Calculated properties

When V_O at the 180° (010) DW in polar o-phase Hf0.5Zr0.5O2 (Pca2_1) (Pbca-like DW, reversed tetragonal mode, in-register polar layers, c-layered cations, q = +1, O site (CN = 4) at nonpolar parent position (0.25, 0.25, 0.25), ADW = 53 Å² per defect, DW motion via the through-cation-plane O path) is calculated with r2SCAN+rVV10 (remark: not checked against measurements; uncorrected for its images' field, which can attract the wall), the ΔE‡ of the domain-wall step through the defect, easier direction is 0.937 eV, the Ea for the wall step through the defect, harder direction is 0.964 eV, the ΔE_barrier for the DW to pass the defect, overall, easier direction is 0.982 eV and the overall DW propagation barrier across the defect site (harder direction) is 0.987 eV.

We ran r2SCAN+rVV10 on one He atom in amorphous-phase Al2O3 (most favorable site in one cell, center to nearest glass atom 2.34 Å before insertion, shortest contact after insertion 2.36 Å for He–Al, no thermal motion) (remark: a learned potential made the glass) and found that its largest harmonic wavenumber of the guest species with the host immobilized is 420 cm-1, its 2nd highest harmonic frequency from the guest-only partial Hessian is 280 cm-1 and its 3rd largest harmonic wavenumber of the guest species with the host immobilized is 180 cm-1.

We ran optB88-vdW//rev-vdW-DF2 on the reaction cyclo[CH(Si)CHCHCHCH]* → (Cp)* + Si* on Si-terminated IrSi(011) (axes b < a < c) (remark: the same calculation in rev-vdW-DF2 missed its lab check) and found that its Ea from the adsorbed reactant is 0.61 eV.

We ran rev-vdW-DF2 on the reaction Ti(N(CH3)2)* → Ti* + N(CH3)2* on Si-terminated C49-TiSi2(021) (axes a < c < b) and found that its r(Ti···N) of the scissile bond in the transition structure is 2.95 Å, its imaginary frequency of the transition state (magnitude, rigid slab) is 115 cm-1, its Bader charge on the adsorbate in the transition state (net) is 0.20 e and its ZPVE correction to the forward barrier height is -0.01 eV.

When the gas-phase ion-pair dissociation e⁻ + PH2(OH) → PH(OH)⁺ + H⁻ + e⁻ is calculated with ωB97M-V//ωB97X-D3(BJ) (remark: not checked against measurements), the thermochemical threshold at 0 K is 10.69 eV.

When a Cl atom (in Cl3Hf; bonded to Hf) of reacted HfCl4 (split into Cl3Hf (on F, O and Zn) and Cl (on Zn)) on fluorinated wurtzite ZnO(10-10), with 11.9 F per nm² (adsorbed at a surface density of 0.75 × 10¹⁴ per cm²) is calculated with r2SCAN on r2SCAN+rVV10 geometries (remark: the surface is metastable, as it has a lower form; other products may be lower), the Bader charge on Cl in the ground state is -0.60 e, the q_Bader(Cl) with the core hole (hole charge included) is 0.11 e and the adsorbate Bader electron gain in the core-hole state (overstates charge transfer) is 0.27.

We ran HSE06 (partly with r2SCAN force constants) + T-matrix and Boltzmann transport on the aluminum interstitial (Al_i) in diamond (carbon) (defects of charge -1 at 1 × 10²⁰ cm⁻³, no scattering by free electrons or holes) (remark: the same calculation in r2SCAN missed its lab check on dopants that give free carriers; from a small supercell, whose images affect the defect strongly) and found that its decrease in the lattice contribution to the thermal conductivity at room temperature is 78 % and its excess thermal resistivity at room temperature is 1.4 m K/kW.

When one He atom in amorphous-phase Al2SiO5 (site of lowest insertion energy in one supercell, nearest atom of the unperturbed glass 2.62 Å from its center, tightest contact He–O 2.64 Å) is calculated with rev-vdW-DF2 on r2SCAN+rVV10 geometries (remark: not checked against measurements; a learned potential made the glass), the dissolution energy (referenced to the free gas, negative if favorable) is 0.04 eV.

When electron-impact dissociative attachment of CH2ClI gas forming CH2I and Cl⁻ is calculated with r2SCAN-D4//ωB97X-D3(BJ) (remark: not checked against measurements), the thermochemical threshold at 0 K is -0.37 eV.

When the etch step (*O)3Si(NH2) + H2O(g) → (*O)3Si(OH) + NH3(g) (H2O replacing NH2) on α-cristobalite SiO2 cut along the (101) plane and hydroxylated to 4.9 Q³ Si–OH groups per nm² (simulation cell of 1.63 nm²) is calculated with HSE06-D3(BJ)//r2SCAN+rVV10 (remark: not checked against measurements), the energy of adsorption before reaction (negative = favourable) is -0.72 eV, the reaction energy from separated reactants to separated products is -0.27 eV, the reaction energy from separated reactants to separated products at the most favorable site found is -0.34 eV, the reaction energy ΔEr (free reactants to adsorbed products, desorption excluded) is -0.56 eV and the E_des of the gaseous product is 0.29 eV.

When GaAs (F-43m) with Al on 6.25% of the Ga sites (1.4×10²¹ cm⁻³) (periodic array of neutral dopants, at the undoped r2SCAN lattice, no spin-orbit coupling) is calculated with r²SCAN (remark: not checked against measurements), the ΔE_VBM (doped minus undoped, host cores aligned) is -0.030 eV, the band-unfolding weight of the VBM state is 99 %, the fraction of the valence band edge state on aluminum is 0.8 %, the host-core-aligned shift of the conduction band minimum (CBM) with doping is 0.068 eV, the spectral weight retained by the conduction band edge is 98 % and the projection of the CBM state onto Al is 1.4 %.

When the band of the Si-H stretch of SiH bonded to three Si (2 modes per cell) at the reacting site before the step Cl* + H* → HCl(g) (at two bonded surface atoms (Ge-Cl and Ge-H)) on Si(110) slab with H atoms on the remaining surface sites (in-plane cell area of 1.3 nm²) is calculated with r2SCAN+rVV10 (remark: not checked against measurements; this method's intensities are noisy on Si and Ge, and weak ones by twofold or more), the IR intensity per cell with the field normal to the surface is 13 km/mol.

When the reaction SiMe3(NHSiMe3) → C6H18NSi2* + H* (by C-H scission; SiMe3(NHSiMe3) = hexamethyldisilazane) on bare Ru(0001) (1.01 nm² cell, gas at 10 Pa) is calculated with transition-state theory on optB88-vdW//r2SCAN+rVV10 (remark: r2SCAN+rVV10 missed its lab check on sticking probabilities; assumes that the H is carried off; with estimated vibrations), the lg(r_net / s⁻¹) per site, competing pathways excluded, T = 150 °C is 1.8, the lg(r_net / s⁻¹) per site, competing pathways excluded, T = 250 °C is 0.9, the lg(r_net / s⁻¹) per site, competing pathways excluded, T = 350 °C is 0.3 and the lg(r_net / s⁻¹) per site, competing pathways excluded, T = 450 °C is -0.1.

We ran scalar-relativistic r2SCAN on the Co + Br system (two neutral atoms in free space) (lowest of the calculated electronic states) and found that its energy difference ΔE between the second-lowest and lowest electronic configurations found at a separation of 1.3 Å is 0.66 eV, its energy difference ΔE between the second-lowest and lowest electronic configurations found at a separation of 1.4 Å is 0.29 eV, its energy difference ΔE between the second-lowest and lowest electronic configurations found at a separation of 1.5 Å is 0.03 eV, its energy difference ΔE between the second-lowest and lowest electronic configurations found at a separation of 1.6 Å is 0.15 eV, its energy difference ΔE between the second-lowest and lowest electronic configurations found at a separation of 1.8 Å is 0.21 eV and its energy difference ΔE between the second-lowest and lowest electronic configurations found at a separation of 2 Å is 0.24 eV.

When a Zn atom (bonded to 4 O at 1.92 to 2.04 Å) in amorphous In-Ga-Zn oxide (In:Ga:Zn = 1:3:2) (defect-free, quenched sample 7) is calculated with HSE06 on r2SCAN geometries (remark: such values missed their lab check; a learned potential made the glass), the zinc-67 quadrupolar coupling C_Q is 18.9 MHz.

When a shorted capacitor of tetragonal (P4mm) BaTiO3 (001) between RuO2-ended SrRuO3(001) electrodes (17 cation planes thick, ending in BaO, at -2% biaxial strain, cubic perovskite SrRuO3 strained to fit the film, abrupt single-domain model) is calculated with r2SCAN+rVV10 (remark: not checked against measurements; sensitive to spin; carriers spilled into the film in r2SCAN+rVV10, so barriers and fields reflect a pinned band edge, not the interface), the out-of-plane electric field in the film (negative when opposite to the polarization) is -4.0 MV/cm.

When a free-standing (100) film of 12 cation layers cut from antipolar orthorhombic (Pbca) HfO2 (indexed on a 10.0 × 5.2 × 5.0 Å cell, bare) is calculated with r2SCAN+rVV10 (remark: not checked against measurements; the k-mesh can miss a band edge), the electron affinity from the bulk CBM, averaged over both surfaces is 3.00 eV.

When subsurface interstitial B under the ferromagnetic Co(0001) surface (energetically most favourable site up to 2.15 Å into the slab, at 2.1 B atoms per square nanometre) is calculated with rev-vdW-DF2, the vertical offset of B above the highest atoms of the clean substrate is -0.60 Å, the nearest-neighbor B–Co distance is 1.85 Å, the Bader net atomic charge Q(B) is -0.11 e and the change in the slab's magnetic moment is -1.5 μB.

We ran scalar-relativistic MP2 on the N + Bi system (two neutral atoms in free space) (head-on impact, CM-frame energies, lowest electronic state obtained) (remark: not checked against measurements) and found that its minimum internuclear distance at a collision energy of 1000 eV is 0.492 Å and its minimum internuclear distance at a collision energy of 3000 eV is 0.3273 Å.

We ran HSE on Hf on Mo's site beside an adatom of H in free-standing monolayer 2H-MoS2 (remark: the same atoms are lower as another defect; such sites, shapes and spins missed their lab check) and found that its nearest-neighbour Hf–S distance in charge state -1 is 2.47 Å, its atomic charge of Hf by Bader partitioning, total charge -1 is 1.95 e, its nearest-neighbour H–S distance in charge state -1 is 1.35 Å, its h_H above the outer atomic plane (q = -1) is 1.24 Å and its atomic charge of H by Bader partitioning, total charge -1 is 0.06 e.

When a 3-layer stack of WSi2N4 in AbBcBbA BcCaCcB CbBaBbC stacking (sites lettered from the bottom, anions in capitals) is calculated with rev-vdW-DF2 with spin-orbit coupling (remark: not checked against measurements), the calculated band gap Eg is 1.9 eV.

We ran HSE06 ΔSCF on an O atom (bonded to 1 Si at 1.61 Å and 1 Hf at 1.98 Å with an angle of 124°; 3.6 Å from the defect's centre; 0.1 Å into the amorphous SiO2 from the interface) at an O vacancy (charge -2; 1.8 Å into the monoclinic HfO2 from the interface) in a stack of monoclinic HfO2(001) on amorphous SiO2 (remark: atoms' shifts narrowly missed their lab check; one small model of the interface) and found that its O 1s binding energy shift with respect to the same atom without the defect is -1.46 eV.

We ran harmonic transition-state theory on RPBE//rev-vdW-DF2 on CH3N(C)CH2(ads) → CH3NC(ads) + CH2(ads) on mixed-terminated (Al/Co) CoAl(110) (remark: the program warned about an electronic state) and found that its log10(kf/s⁻¹) at 200 °C is 3.8, its log10(kf/s⁻¹) at 300 °C is 5.4, its log10(kf/s⁻¹) at 400 °C is 6.6 and its log10 of the reverse rate constant in s⁻¹ at 300 °C, per site at unit coverages is 1.7.

We ran r2SCAN+rVV10 on NH3 on AlN(10-10) with each top-layer Al capped by one F and each top-layer N by one H (intact molecule, surface coverage 1.08 nm^-2) and found that its surface deformation energy is 0.11 eV, its deformation energy of the adsorbate is 0.00 eV, its interaction energy of adsorbate and substrate frozen in their adsorbed geometries is -0.78 eV, its nonlocal vdW term of the adsorption energy is -0.12 eV, its ΔZPE of adsorption is 0.08 eV and its maximum harmonic frequency of the adsorbate is 3575 cm-1.